Simulation summary

DFT-PBEsol run on cubic Pb4SeS3 (#221), neutral V_{Se}, 32-site supercell finished: mean outward NN displacement Δr around the defect = -0.114 Å, largest displacement of a host atom = 0.114 Å
DFT-PBE run on epsilon-Ti2N, neutral V_{N}, 24-site supercell finished: mean outward NN displacement Δr around the defect = 0.029 Å, largest displacement of a host atom = 0.064 Å
DFT-PBE run on tetragonal ZrTaC2 (#123), neutral V_{Ta}, 32-site supercell finished: mean outward NN displacement Δr around the defect = 0.119 Å, largest displacement of a host atom = 0.153 Å
DFT-r2SCAN run on SnSi3 (R3m), neutral Sn vacancy, 28-atom cell finished: mean outward NN displacement Δr around the defect = -0.495 Å, largest displacement of a host atom = 0.685 Å
DFT-r2SCAN run on BiSbO4 (Cmmm), neutral Bi vacancy, 24-atom cell finished: mean outward NN displacement Δr around the defect = 0.003 Å, largest displacement of a host atom = 0.308 Å
DFT-PBE run on InVO4-V, neutral v_{V}, 24-site supercell finished: mean outward NN displacement Δr around the defect = 0.303 Å, largest displacement of a host atom = 0.443 Å
DFT-PBE run on GaTiTaO6 (P42nm), neutral O vacancy (site 2 of 3), 36-atom cell finished: mean outward NN displacement Δr around the defect = -0.131 Å, largest displacement of a host atom = 0.764 Å
DFT-PBE run on rhombohedral Li4PdCdIn2 (#160), neutral Cd_{Li} (site 2 of 4), 32-site supercell finished: mean outward NN displacement Δr around the defect = 0.026 Å, largest displacement of a host atom = 0.062 Å
DFT-PBE run on SiGe (Cm), neutral Si vacancy (site 5 of 5), 30-atom cell finished: mean outward NN displacement Δr around the defect = -0.192 Å, largest displacement of a host atom = 0.282 Å
r²SCAN+D3(BJ) run on hexagonal NbWS2Se2 (#187), neutral V_{Se}, 24-site supercell finished: mean outward NN displacement Δr around the defect = -0.077 Å, largest displacement of a host atom = 0.091 Å
DFT-PBEsol run on rhombohedral In4PAs3 (#160), neutral V_{P}, 32-site supercell finished: mean outward NN displacement Δr around the defect = -0.147 Å, largest displacement of a host atom = 0.600 Å
DFT-PBEsol run on TiSi3C4 (Pmm2), neutral Ti vacancy, 32-atom cell finished: mean outward NN displacement Δr around the defect = -0.166 Å, largest displacement of a host atom = 0.881 Å
DFT-PBE run on trigonal V2Si3C5 (#156), neutral C_{Si} (site 3 of 3), 40-site supercell finished: mean outward NN displacement Δr around the defect = -0.197 Å, largest displacement of a host atom = 0.230 Å
DFT-PBEsol run on monoclinic Pb4SnS4Te (#8), neutral V_{Pb} (site 1 of 4), 30-site supercell finished: mean outward NN displacement Δr around the defect = 0.054 Å, largest displacement of a host atom = 0.177 Å
DFT-PBEsol run on orthorhombic LiMnO2 (#70), neutral V_{Mn}, 32-site supercell finished: mean outward NN displacement Δr around the defect = 0.142 Å, largest displacement of a host atom = 0.431 Å
PBE+D3(BJ) run on Hf2S3Se (P3m1), neutral Se vacancy, 24-atom cell finished: mean outward NN displacement Δr around the defect = 0.045 Å, largest displacement of a host atom = 0.046 Å
PBE+D3(BJ) run on Mo4S5Se3 (P3m1), neutral S-on-Mo antisite (site 4 of 4), 36-atom cell finished: mean outward NN displacement Δr around the defect = 0.066 Å, largest displacement of a host atom = 0.121 Å
DFT-r2SCAN run on orthorhombic ZrTi3Si8 (#38), neutral Ti_{Si} (next to 4 Si, 2 Ti and 2 Zr), 36-site supercell finished: mean outward NN displacement Δr around the defect = 0.050 Å, largest displacement of a host atom = 0.132 Å
PBE+D3(BJ) run on ZrSeTe (P3m1), neutral Te vacancy, 27-atom cell finished: mean outward NN displacement Δr around the defect = 0.271 Å, largest displacement of a host atom = 0.277 Å
r²SCAN+D3(BJ) run on trigonal NbMoSe3Te (#156), neutral V_{Mo}, 24-site supercell finished: mean outward NN displacement Δr around the defect = 0.040 Å, largest displacement of a host atom = 0.094 Å
DFT-PBEsol run on Ta2O5 (Pbam), neutral O vacancy (site 3 of 3), 28-atom cell finished: mean outward NN displacement Δr around the defect = -0.231 Å, largest displacement of a host atom = 0.480 Å
DFT (LDA) run on In3Ga2P3As2 (Imm2), neutral Ga vacancy (next to 4 P), 30-atom cell finished: mean outward NN displacement Δr around the defect = -0.145 Å, largest displacement of a host atom = 0.205 Å
DFT-r2SCAN run on D023 ZrAl3 (I4/mmm), neutral Al-on-Zr antisite, 40-atom cell finished: mean outward NN displacement Δr around the defect = -0.031 Å, largest displacement of a host atom = 0.077 Å
DFT-PBE run on monoclinic PtPdCd2 (#12), neutral Cd_{Pt}, 36-site supercell finished: mean outward NN displacement Δr around the defect = 0.025 Å, largest displacement of a host atom = 0.118 Å
DFT (LDA) run on tetragonal Ag2GaVTe4 (#82), neutral v_{V}, 32-site supercell finished: mean outward NN displacement Δr around the defect = -0.286 Å, largest displacement of a host atom = 0.289 Å
DFT-r2SCAN run on rhombohedral B6P (#166), neutral P_{B} (next to 5 B and 1 P), 28-site supercell finished: mean outward NN displacement Δr around the defect = 0.113 Å, largest displacement of a host atom = 0.367 Å
DFT-PBE run on rhombohedral RuIr (#166), neutral V_{Ir}, 32-site supercell finished: mean outward NN displacement Δr around the defect = -0.017 Å, largest displacement of a host atom = 0.019 Å
DFT-PBEsol run on HfTi3C2N2 (Pmm2), neutral N vacancy (site 1 of 2), 32-atom cell finished: mean outward NN displacement Δr around the defect = 0.079 Å, largest displacement of a host atom = 0.125 Å
DFT-r2SCAN run on hexagonal TaMoN2 (#194), neutral V_{N}, 32-site supercell finished: mean outward NN displacement Δr around the defect = 0.041 Å, largest displacement of a host atom = 0.099 Å
DFT-PBEsol run on K2PdCl4 (P4/mmm), neutral Cl vacancy, under +0.75% of biaxial strain in the (001) plane, 28-atom cell finished: mean outward NN displacement Δr around the defect = 0.112 Å, largest displacement of a host atom = 0.222 Å
DFT-PBE run on tetragonal SiO2 (#82), neutral V_{O} (site 2 of 2), 36-site supercell finished: mean outward NN displacement Δr around the defect = -0.340 Å, largest displacement of a host atom = 0.923 Å
DFT-PBEsol run on tetragonal Si3CGe2 (#119), neutral V_{Si} (next to 2 Ge and 2 Si), 30-site supercell finished: mean outward NN displacement Δr around the defect = -0.359 Å, largest displacement of a host atom = 0.521 Å